When 4H-zinc(II) sulfide ([11̄00]–[112̄0] shear strain: +2.25%) is calculated with DFT (r2SCAN), the E_strained − E_unstrained is 1.077 meV atom⁻¹ and the stress in shear is 0.780 GPa.
We ran DFT (r2SCAN) on disilicon dinitride oxide (space group Cmc2₁) ((001) in-plane biaxial strain of +4.5%, no out-of-plane cell relaxation) and found that its E_strained − E_unstrained is 60.40 meV atom⁻¹ and its mean in-plane stress (negative in compression) is 17.98 GPa.
We ran DFT (PBEsol) on KNbO3 (space group Amm2) (-1.2% biaxial strain in the (001) plane) and found that its E_strained − E_unstrained is 3.997 meV atom⁻¹ and its mean in-plane stress (negative in compression) is -4.207 GPa.
When HgCu₂GeSe₂Te₂ (space group Fmm2) (-0.8% isotropic strain within the (010) plane) is calculated with PET-OMAD-S (machine-learned potential), the E_strained − E_unstrained is 0.939 meV atom⁻¹ and the mean in-plane stress (negative in compression) is -0.749 GPa.
We ran DFT (r2SCAN) on WSnO4 (space group Pnna) (+1.5% biaxial strain in the (001) plane) and found that its E_strained − E_unstrained is 3.038 meV atom⁻¹ and its mean in-plane stress (negative in compression) is 2.339 GPa.
We ran PBEsol+U on Bi₂TmO₄Br (space group P4/mmm) ((001) in-plane biaxial strain of +1.5%, no out-of-plane cell relaxation) (remark: doubtful: the cells may be in different spin or electronic states, so their differences needn't come from the stated change) and found that its E_strained − E_unstrained is -127.2 meV atom⁻¹.
When ZnCd₃S₃Te (space group P3m1) (-1.5% isotropic strain within the (0001) plane) is calculated with DFT (r2SCAN), the E_strained − E_unstrained is 3.332 meV atom⁻¹ and the mean in-plane stress (negative in compression) is -1.386 GPa.
We ran N12 on lithium scandium tin oxide (LiScSn₂O₆) (space group R3) (-1.2% [0001] uniaxial strain) and found that its E_strained − E_unstrained is 1.101 meV atom⁻¹ and its σ_uniaxial (tensile > 0) is -2.242 GPa.
When 3R-copper(I) aluminate (+2% [0001] uniaxial strain) is calculated with rigid-ion Morse (force field), the E_strained − E_unstrained is 8.720 meV atom⁻¹ and the σ_uniaxial (tensile > 0) is 13.75 GPa.
We ran DFT (LDA) on Sc₂S₂Te (space group Immm) (+4.5% isotropic strain within the (100) plane) and found that its E_strained − E_unstrained is 35.28 meV atom⁻¹ and its mean in-plane stress (negative in compression) is 5.057 GPa.
We ran DFT (LDA) on Ga2CS (space group I-42d) (-3.6% biaxial strain in the (100) plane, other dimensions held) and found that its E_strained − E_unstrained is 39.11 meV atom⁻¹ and its mean in-plane stress (negative in compression) is -11.92 GPa.
When Pb₂SrO₂I₂ (space group C2/m) (+3% isotropic strain within the (001) plane) is calculated with rVV10, the E_strained − E_unstrained is 9.535 meV atom⁻¹ and the mean in-plane stress (negative in compression) is 1.722 GPa.